reduced-density amorphous InGaZnO₄ (ρ = 4.75 g cm⁻³), O atom (neighbours Ga at 1.91 Å (which has 4 O), In at 2.05 Å (5 O), In at 2.25 Å (5 O), In at 2.65 Å (6 O)), defect-free, quenched sample 2, 1 eV broadening, energy scale calibrated to ZnO's measured peak; LAK with a full core hole on r2SCAN geometries (remark: not checked against measurements; a learned potential made the glass); absolute height of the 1st of 2 peaks in the oxygen K-edge absorption spectrum: 0.88 Mb; O K-edge absorption cross section at the 2nd of 2 peaks: 0.76 Mb